Computed values

When a neutral Ru vacancy in RuTi (space group Pm-3m) (removed Ru referred to the pure element) is calculated with r2SCAN+rVV10 on rescaled r2SCAN geometries (remark: not checked against measurements), the formation energy is 2.99 eV. When the reaction O-H* + MoOCl4 → O-MoOCl3* + HCl at a full inhibitor layer of acetic acid (bound by AcOH + OH* → C2H3O2* + H2O; 3.4 per nm²) on amorphous SiO2 surface with an OH density of 4.1 nm⁻² (1.45 nm² supercell) is calculated with optB88-vdW//r2SCAN+rVV10 (remark: not checked against measurements; one patch of a glass that a learned potential made; the slab has a lower form), the ΔE_rxn (separated reactants → adsorbed products) is -0.03 eV. When the reaction HfCp(NMe2)3 → C11H22HfN3* + H* (by C-H scission; HfCp(NMe2)3 = (cyclopentadienyl)tris(dimethylamido)hafnium) at a full inhibitor layer of C6H6 (bound by C6H6 → C6H5* + ½ H2; 2.7 per nm²) on clean W(110) surface (lateral cell area 1.48 nm², under 10 Pa of gas) is calculated with transition-state theory on optB88-vdW//r2SCAN+rVV10 (remark: not checked against measurements; a product has no bond to the surface, and might desorb; with estimated vibrations), the log10(k_rev/s⁻¹) at 250 °C is 8.0. When a neutral Mg atom interacting with a neutral Pd atom in vacuum (lowest-lying state found, measured from the free-atom dissociation limit) is calculated with scalar-relativistic r2SCAN (remark: not checked against measurements), the energy relative to the separated atoms at R = 0.2 Å is 10062.1 eV, the energy relative to the separated atoms at R = 0.25 Å is 6172.3 eV, the energy relative to the separated atoms at R = 0.3 Å is 4045.0 eV, the energy relative to the separated atoms at R = 0.35 Å is 2808.0 eV, the energy relative to the separated atoms at R = 0.4 Å is 2017.7 eV and the energy relative to the separated atoms at R = 0.45 Å is 1455.7 eV.